{"compound": "Ti12Hf3In", "space_group": "Imm2", "method": "SCAN+rVV10", "remark": "doubtful: it includes the strain energy of another functional's geometry", "ΔE_mix vs. P63/mmc Ti3In and P63/mmc Ti3Hf [meV per atom]": 23.93}